First-principles data

We ran r2SCAN on vanadium(IV) oxide (I41/amd) (non-spin-polarized) and found that its crystal density is 4.38 g/cm^3, its cohesive energy per atom is 5.94 eV atom⁻¹ and its D(EF) is 1.281 per eV per atom. In experiments on VO2 (P21/c), the density is 4.65 g/cm³ (specific gravity) and the cohesive energy is 5.96 eV per atom (heats of formation).
We ran r2SCAN on CaGeF6 (Pna21) and found that its E_f is -3.28 eV atom⁻¹.